When K2Sn2PSb (space group P3m1, no. 156) is calculated with PET-MAD-S 1.6 (machine-learned potential), the bulk modulus is 28 GPa. When SrMgS2 (space group R-3m, no. 166) is calculated with PBE, the bulk modulus is 59 GPa. We ran MACE-MPA-0 (machine-learned potential) on Ag3Zn3SnGe (space group Pm, no. 6) and found that its bulk modulus is 56 GPa. We ran PBEsol on CrTa (space group Cmmm, no. 65) and found that its bulk modulus is 232 GPa. When SnBrI (space group P3m1, no. 156) is calculated with LDA, the bulk modulus is 20 GPa. When ordered Cs0.5K0.5F (space group R-3m, no. 166) (at 2 gigapascals) is calculated with PBEsol, the bulk modulus is 38 GPa. We ran PBE+D3(BJ) on Mg2PBr (space group R3m, no. 160) and found that its bulk modulus is 32 GPa. We ran SevenNet-l3i5 (machine-learned potential) on In2Hf2O7 (space group C2/m, no. 12) (remark: doubtful: the cell is unstable against strain in DFT) and found that its bulk modulus is 107 GPa. We ran SevenNet-0 (machine-learned potential) on fluorite TiO2 (space group Fm-3m) and found that its bulk modulus is 264 GPa. In experiments on TiO2 (rutile, P42/mnm), the bulk modulus is 216 GPa (298 K). When ordered Mg0.2Zn0.8O (space group R3m, no. 160) is calculated with SevenNet-0 (machine-learned potential), the bulk modulus is 126 GPa. When ZrTiVSi3 (space group Amm2, no. 38) is calculated with PET-OMat-S (machine-learned potential), the bulk modulus is 130 GPa. We ran PBE on cubic boron antimonide and found that its bulk modulus is 98 GPa. We ran SevenNet-l3i5 (machine-learned potential) on SnZrO3 (space group R3m, no. 160) and found that its bulk modulus is 109 GPa. When Ca3NP (space group Pm-3m, no. 221) is calculated with LDA, the bulk modulus is 74 GPa. We ran PET-OMat-S (machine-learned potential) on Ca2FeCoO6 (space group Fm-3m, no. 225) and found that its bulk modulus is 132 GPa. When Hf2CoNiSi2 (space group R3m, no. 160) is calculated with PET-OMat-S (machine-learned potential), the bulk modulus is 152 GPa.